With DFT (r2SCAN), we obtain for tetragonal Ta₄CoRh intermetallic (space group P4/mcc) a tantalum electric field gradient (Vzz) of 11.7 ×10²¹ V/m², an EFG asymmetry parameter η at the Ta site of 0.30, a magnitude of CQ(Ta) of 896 MHz, a Ta NQR frequency ν_NQR (highest line) of 190 MHz, a cobalt electric field gradient (Vzz) of 2.51 ×10²¹ V/m² and an EFG asymmetry parameter η at the Co site of 0.00.
With DFT (r2SCAN), we obtain for tetragonal Li₂VPN₄ (space group I-4) a vanadium electric field gradient (Vzz) of -3.28 ×10²¹ V/m², an EFG asymmetry parameter η at the V site of 0.00, a magnitude of CQ(V) of 4.12 MHz, a V NQR frequency ν_NQR (highest line) of 0.884 MHz, a phosphorus electric field gradient (Vzz) of -0.32 ×10²¹ V/m² and an EFG asymmetry parameter η at the P site of 0.00.